Crystal & System & Functional & Remark & Decadic logarithm of the 200 °C rate coefficient in s⁻¹ & Decadic logarithm of the 300 °C rate coefficient in s⁻¹ & Decadic logarithm of the 400 °C rate coefficient in s⁻¹ \\
\hline
outward migration of oxygen at Rh(111) & least strongly bound atom of the O adlayer (14.2 nm⁻², 8 per cell), from its lowest-energy site within 2.15 Å below the surface to its lowest-energy adsorption site, other adatoms remaining on the surface & r²SCAN+rVV10 + harmonic transition-state theory on rescaled rev-vdW-DF2 geometries and vibrations & not checked against measurements; the slab may have a lower magnetic state; the saddle leads to a state with a displaced host atom & -0.2 & 2.2 & 3.9 \\